Ba5Zn6 [P-6m2] by DFT (PBEsol) => DOS within ~0.4 eV of E$_{F}$ 0.841 states/eV per atom
Hf3NbCN2 [Imm2] by optB88-vdW (remark: doubtful: it includes the strain energy of another functional's geometry) => ΔH$_{f}$ -1.4 eV atom⁻¹
Ta6CN5 [Amm2] by OFR2 (remark: doubtful: it includes the strain energy of another functional's geometry) => mixing enthalpy with respect to P-62m TaN and P-62m TaC -49.77 meV/atom
RhCaSiN [#129], N$_{Si}^{×}$ center, supercell of 32 atoms by hybrid DFT (HSE06) => DOS within ~0.4 eV of E$_{F}$ 0.116 states/eV per atom
Sc5SeS5 [C2/m], (100) surface, 10.9 Å film by hybrid DFT (HSE06) => calculated energy band gap 0.0 eV
Bi$_{2}$Mg$_{2}$Ba [#139], V$_{Mg}^{×}$ center, 45-atom supercell, elemental reference states by r2SCAN+SOC (remark: doubtful) => formation enthalpy 1.2 eV
In4AlAsSb4 [Imm2] by hybrid DFT (HSE06) => ΔH$_{f}$ -0.2 eV atom⁻¹
BiIrSb [#2], Sb$_{Bi}^{×}$ center, 36-atom supercell, elemental reference states by DFT (LDA) (remark: doubtful: it includes the strain energy of another functional's geometry) => formation enthalpy -0.4 eV
Ag$_{5}$Zr [#123], Cu$_{Ag}$ center (site 3 of 3), substituted fraction x = 1/20 by r2SCAN+rVV10 => DOS within ~0.4 eV of E$_{F}$ 0.473 states/eV per atom
In$_{3}$Pd$_{2}$Ca$_{3}$Ge [#157], Ca$_{i}^{×}$ center, 27-atom supercell, elemental reference states by hybrid DFT (HSE06) (remark: doubtful: it includes the strain energy of another functional's geometry) => formation enthalpy 3.2 eV
CuAu$_{5}$, thin (100)-oriented layer, thickness of about 10 Å, with substitution of the outermost Au by Zn by DFT (PBEsol) => WF 4.2 eV
SnNiBaGe$_{2}$ [#107], (100) slab, 4.6 Å slab by DFT (r2SCAN) => WF 3.5 eV
Sn$_{3}$Cr$_{12}$Si [#202] by r2SCAN+rVV10 => DOS within ~0.4 eV of E$_{F}$ 0.836 states/eV per atom, mixing enthalpy with respect to Pm-3n Cr$_{3}$Si and Pm-3n Cr$_{3}$Sn 5.254 meV/atom
Ir (iridium) [#166], (0001) slab, 13.3 Å slab by r2SCAN+SOC => calculated energy band gap 0.0 eV [experiment: bulk Ir (fcc, Fm-3m): band gap = 0 eV (a metal, no gap)]
enargite Cu$_{3}$AsS$_{4}$, Pt$_{As}$ center, substituted fraction x = 1/4 by SevenNet-l3i5 (machine-learned potential) => substitution energy E$_{sub}$ 0.3 eV
Cs$_{4}$Ag$_{2}$PBi [#38], Bi$_{Ag}^{×}$ center, 32-atom supercell, elemental reference states by DFT (r2SCAN) => formation enthalpy 0.4 eV
ZrTe (zirconium monotelluride) [#129], 2D form, 2 monolayers by r2SCAN+rVV10 => cleaving energy 0.6 J/m²
Sc$_{5}$PBi$_{2}$As$_{2}$ [#44] by PET-OMat-S (machine-learned potential) => isotropic aggregate V$_{S}$ 2.549 km s⁻¹, θ$_{D}$ from the mean sound velocity 297.5 K
Mo$_{6}$V [#166], (0001) slab, 18.8 Å slab by DFT (LDA) => DOS within ~0.2 eV of E$_{F}$ 0.636 states/eV per atom
CdBeSe$_{2}$ [#115], Be$_{i}^{×}$ center, supercell of 32 atoms by DFT (r2SCAN) => maximum atomic displacement in the host lattice 2.610 Å
Hg$_{2}$Cd$_{3}$Zn$_{5}$Se$_{2}$Te$_{8}$ [#6] by Stillinger-Weber (force field) => B$_{0}$ 51 GPa
Sn$_{2}$Pd$_{4}$Ca [#140], Cu$_{Pd}$ center, substituted fraction x = 1/16 by r2SCAN+D3(BJ)-ATM (remark: doubtful: it includes the strain energy of another functional's geometry) => substitution energy E$_{sub}$ 0.7 eV
Ag2HfCl6 [P-31m] by rVV10 => calculated E$_{g}$^dir 2.520 eV
WNb$_{2}$Si$_{3}$C$_{6}$ [#156], V$_{C}^{×}$ center (site 5 of 6), supercell of 48 atoms by r2SCAN+SOC => DOS within ~0.4 eV of E$_{F}$ 0.290 states/eV per atom